Calculated properties

HSE06 on r2SCAN+rVV10 geometries run on a free-standing (100) film of 6 cation layers cut from polar orthorhombic (Pca21) ZrO2, polar axis c, with 1 × (O replaced by 2 Cl) on each face per 26 Å² cell (remark: not checked against measurements; the bare film is only metastable) finished: energy of the exchange reaction between the bare film and HCl, evolving H2O, per O replaced by 2 Cl (negative if exothermic) = -0.704 eV, change in ionization potential relative to the bare film (from the bulk VBM, averaged over both surfaces) = 0.73 eV